Calculated properties

| Compound | Symmetry | System | Method | Remark | Volume per atom [Å³ per atom] |
|---|---|---|---|---|---|
| AgCuSc2Se4 | I-4 | at 4 GPa | PBE0-1/3 | - | 24.5 |
| Ni6Ge2Si | P-62m | - | PBEsol | - | 11.3 |
| scandium monogermanide | P21/m | - | HSE12 | - | 18.9 |
| Eu2Cu2SiGe | P-6m2 | - | HSE06 | doubtful: it relaxed to a cell whose proportions differ from the given one's by over 8% | 22.5 |
| TiRhCo2 | P4/mmm | - | MACE-MPA-0 (machine-learned potential) | - | 12.7 |
| Rb2KAlF6 | P-3m1 | - | PBEsol | - | 20.5 |
| YLuVAsO8 | I-4m2 | - | SevenNet-l3i5 (machine-learned potential) | - | 13.4 |
| aluminum sulfide | C2/m | - | r2SCAN-L | - | 18.6 |
| LuFCl2 | C2/c | at 8 GPa | PBEsol | - | 17.2 |
| LiGaSeS | I212121 | - | SevenNet-0 (machine-learned potential) | - | 22.3 |
| Sr4AsBiO | I4mm | - | r2SCAN+D3(BJ)-ATM | - | 29.5 |
| Ca2PtB | R3m | - | r²SCAN | - | 23.5 |
| V5Al | Cmmm | - | HSE06 | - | 13.4 |
| NaBiZr2O6 | R3 | - | PBEsol | - | 13.5 |
| Ta2Mo2GeSi | P4mm | - | HSEsol | - | 15.5 |
| IrSF | P3m1 | at 6 GPa | SevenNet-l3i5+D3(BJ) (machine-learned potential) | - | 14.9 |